According to r2SCAN, tetragonal magnesium germanium diphosphide in No. 122 has a density of states effective mass for electrons of 0.77 mₑ, an effective density of states in the conduction band at 300 K of 1.7e+19 cm^-3, an E$_{CB2}$ − E$_{CB1}$ of 0.00 eV, a hole effective mass of 0.49 mₑ, a hole density-of-states effective mass of 0.48 mₑ and an effective DOS N$_v$ (T = 300 K) of 8.2e+18 cm^-3.

At the r2SCAN level, orthorhombic Mn$_5$VTa$_6$ in No. 65 shows a theoretical E$_{gap}$ of 0.00 eV.

According to r2SCAN shifted to the HSE06 gap + SOC, rhombohedral Rb$_2$PbSe$_2$O$_6$ in No. 166 has a long-wavelength refractive index of 1.85, an ε$_{inf}$ of 3.42, an optical constant n at 589 nm of 1.89, a birefringence Δn at long wavelengths of 0.121, a birefringence at 589 nm of 0.132 and an Abbe no. of 26.

At the r2SCAN level, cubic MgCa$_3$O in No. 221 shows an electric field gradient V$_{zz}$ at Ca of -2.68 ×10²¹ V/m², a Ca-site field-gradient asymmetry parameter of 0.00, an abs(C$_Q$) for Ca of 2.65 MHz, a Ca NQR frequency ν$_{NQR}$ (highest line) of 0.568 MHz, an electric field gradient V$_{zz}$ at Mg of 0.00 ×10²¹ V/m² and an electric field gradient V$_{zz}$ at O of 0.00 ×10²¹ V/m².